Calculated properties

tetragonal HoNaRb<sub>2</sub>F<sub>6</sub> (I4/m, No. 87) by DFT-r2SCAN => static permittivity 8.7